We ran WC on the Ga_Zn defect in Sc₂TiZnN (P2/m) (1 out of 6) and found that its density of states within about 0.4 eV of the Fermi energy is 0.577 states/eV per atom.

When the V_Sb× defect (site 1 of 2) in B₂PSb (R3m) (32-atom supercell) is calculated with DFT (LDA), the net μ_spin per cell is 0.998 μB and the largest single-site spin moment (m_max) is 0.245 μB.

We ran DFT-PBEsol on the (101̄1) facet of TiMo₂ (P3̄m1) (8.9 Å thick layer) and found that its work function Φ is 3.96 eV.

We ran GAM on the (112̄0) facet of BaCaAg₂Zn₂ (P3̄m1) (7.0 Å thick layer) and found that its density of states within about 0.2 eV of the Fermi energy is 0.588 states/eV per atom.

We ran HSEsol on N substituting for O (5-fold site) in LaFeO3 (Pnma) (1 in 24) and found that its net μ_spin per cell is 39 μB and its largest single-site spin moment (m_max) is 4.099 μB.

When the V_Au× defect (14-fold site) in CaAu₆Ge₂ (P4/mmm) (pure-element reservoirs, 36-atom supercell) is calculated with DFT-r2SCAN, the defect formation enthalpy ΔHf is 0.48 eV.

We ran DFT-r2SCAN on MgHg₃STe₃ (Amm2) and found that its Debye temperature (elastic) is 146.6 K.

We ran TM on SrH₂PbO₂Br₂ (Cm) (remark: doubtful: it includes the strain energy of another functional's geometry) and found that its E_form is -1.65 eV atom⁻¹.

When the Gd_La defect in La₂Cu₂O₅ (Pbam) (1 out of 8) is calculated with DFT-PBEsol, the substitutional energy is 0.21 eV.

We ran OFR2 on Hf2ZrFe6Al3 (Immm) and found that its net magnetization is 0.23 Bohr magnetons per atom.

We ran BEEF-vdW on the Ti_Zr defect (site 1 of 2) in HfZrMoN₃ (P6̄m2) (1 out of 8) and found that its density of states within about 0.4 eV of the Fermi energy is 0.551 states/eV per atom.

When CuAuIn₄ (I422) is calculated with GAM, the density of states within about 0.4 eV of the Fermi energy is 0.373 states/eV per atom.